{"compound": "copper palladium selenide (CuPdSe2)", "space_group": "Pmna, No. 53", "method": "r2SCAN", "density [g/cm³]": 6.36, "E_hull (compound itself excluded from the hull) [meV per atom]": 35, "atomisation energy per atom [eV atom⁻¹]": 3.52, "DOS at E_F [per eV per atom]": 0.29}